Computed values

## Tl<sub>4</sub>ZrTe<sub>4</sub> in C2/m, No. 12, (110) facet, film 12.1 angstroms in thickness
r2SCAN+rVV10 results
electron affinity: 3.7 eV

## Ca<sub>2</sub>RhZn<sub>3</sub> in P6<sub>3</sub>/mmc, No. 194
MACE-MPA-0 (machine-learned potential) results
formation energy: -0.4 eV/atom

## Na<sub>2</sub>ScO<sub>6</sub>I in R-3, No. 148
PBEsol results
remark: without LO-TO splitting
highest zone-center phonon: 791 cm-1

## FeBi2 in I4/mcm, (101) surface, 10.9 Å film
PBEsol results
density of states within about 0.2 eV of the Fermi level: 0.954 states/eV per atom
spin polarisation near the Fermi level: -38.83 %

## BaCo2N2 in I4/mcm
WC results
density of states within about 0.2 eV of the Fermi level: 0.205 states/eV per atom

## Ti<sub>2</sub>Cr<sub>2</sub>C<sub>3</sub>N in R-3m, No. 166, neutral missing carbon atom (V<sub>C</sub>) (next to 6 Cr), 32 atoms per supercell
PBEsol results
density of states within about 0.4 eV of the Fermi level: 0.488 states/eV per atom
spin polarisation near the Fermi level: 6.72 %
net spin moment of the cell: 1.868 μB
largest spin moment on one atom: 1.064 μB

## TiNb<sub>2</sub>Al<sub>9</sub> in Fmmm, No. 69, zinc-for-aluminum substitution (Zn<sub>Al</sub>) (site 4 of 4), sublattice concentration 1/27
r2SCAN results
lattice constant a: 5.407 Å
lattice constant b: 8.605 Å
lattice constant c: 16.22 Å
mean distance from the doped site to its 12 nearest neighbours: 2.808 Å
change in volume per atom: -0.123 %

## Ti<sub>3</sub>Nb<sub>2</sub>W<sub>2</sub>N<sub>7</sub> in P3m1, No. 156
HSE06 results
density of states within about 0.4 eV of the Fermi level: 0.265 states/eV per atom

## IrIn in C2/m, No. 12, (010) facet, film 8.9 angstroms in thickness
r2SCAN results
work function: 4.7 eV

## Pb3SnS4 in P21/m, (010) surface, 10.3 Å film
HSE06 results
mean distance to the nearest neighbour: 2.637 Å
distance between the film's outermost nuclei: 8.225 Å
shortest distance between two atoms: 2.421 Å

## TaNbO5 in C2
r2SCAN results
lattice constant a: 12.81 Å
lattice constant b: 4.878 Å
lattice constant c: 5.551 Å

## BaNd<sub>2</sub>CoO<sub>5</sub> in Immm, No. 71
r2SCAN results
magnetic moment: 1.0 μB/atom

## Ca2IrPd3Ga4 in P-4m2
HSEsol results
density of states within about 0.4 eV of the Fermi level: 0.334 states/eV per atom

## MgZr<sub>2</sub>N<sub>3</sub> in Pnma, No. 62
PBEsol results
elastic Debye temperature: 768.9 K

## LaSi2TaO8 in I-4, neutral Si interstitial, 24-atom cell
PBEsol results
net spin moment of the cell: 0.000 μB
largest spin moment on one atom: 0.452 μB

## Tl<sub>2</sub>CrFI<sub>3</sub> in Immm, No. 71
HSE06 results
largest spin moment on one atom: 3.337 μB

## In8Se7S in R3m
HSE06+D3 results
density: 5.218 g/cm³
mean distance to the nearest neighbour: 2.611 Å
lattice constant a: 8.030 Å
lattice constant c: 25.70 Å
mean distance from S to its 3 nearest neighbours: 2.537 Å
mean distance from Se to its 3 nearest neighbours: 2.639 Å

## TaNiCu in P-6m2, No. 187, (11-20) facet, film 8.3 angstroms in thickness
r2SCAN results
work function: 4.8 eV

## TiTaC<sub>2</sub> in P-3m1, No. 164, (10-10) facet, film 6.3 angstroms in thickness
HSE06 results
density of states within about 0.2 eV of the Fermi level: 0.161 states/eV per atom

## MgCd2ZnO4 in Cm, N substituting for O (site 6 of 8), 12.5% N
r2SCANh results
remark: doubtful: the cell isn't fully relaxed
calculated gap between filled and empty levels: 0.000 eV
net spin moment of the cell: 1 μB
largest spin moment on one atom: 0.753 μB

## Sn<sub>2</sub>PtSe<sub>6</sub> in P-31m, No. 162, atomically thin sheet, 1L
r2SCAN+rVV10+SOC results
ionization potential: 6.3 eV

## TaIr in Pmma
LDA results
density of states within about 0.4 eV of the Fermi level: 0.774 states/eV per atom

## In<sub>6</sub>TeSe<sub>3</sub>S<sub>4</sub> in P1, No. 1
PET-OMat-S (machine-learned potential) results
shear modulus (Hill average): 22.42 GPa
Young's modulus (Hill average): 56.06 GPa
highest zone-centre vibration of the computed cell: 219.8 cm⁻¹
energy of mixing from In3Se2S2 and In3Te2S2 in the C2/m structure: 2.982 meV/atom
Poisson's ratio (Hill average): 0.250
longitudinal speed of sound in a polycrystal: 3.502 km/s

## Ti<sub>2</sub>Co<sub>4</sub>Al<sub>3</sub> in P-3m1, No. 164
r2SCAN+rVV10 results
density of states within about 0.4 eV of the Fermi level: 0.409 states/eV per atom
spin polarisation near the Fermi level: 30.18 %
largest spin moment on one atom: 1.277 μB